Simulation summary

wurtzite AlN [P63mc], B on Al's site next to Be on Al's site, charge 0, C1 symmetry by PBEsol at r2SCAN's lattice -> mean distance from B to 3 N neighbours (for the defect's B) 1.625 Å, mean distance from Be to 3 N neighbours (for the defect's Be) 1.705 Å
GaN, complex formed by indium substituting for gallium and boron substituting for gallium (InGa–BGa), C1-symmetric defect with net charge 0 by HSE06 at r2SCAN's lattice (remark: the defect has a further local mode, which wasn't calculated) -> mean distance from B to 3 N neighbours (for the defect's B) 1.648 Å